A substitutional zirconium impurity at the arsenic site in alpha-As$_2$Se$_3$ (4e position, CN = 3 (Se), average neighbour distance 2.42 Å) was studied in HSE06 (remark: this charge state isn't settled), where its d$_{min}$(Zr–Se), q = +1 equals 2.57 angstrom, its off-center displacement of Zr (charge state +1) equals 0.73 angstrom, its d$_{min}$(Zr–Se), q = 0 equals 2.60 angstrom, its off-center displacement of Zr (charge state 0) equals 0.78 angstrom, its d$_{min}$(Zr–Se), q = -1 equals 2.62 angstrom and its off-center displacement of Zr (charge state -1) equals 0.73 angstrom.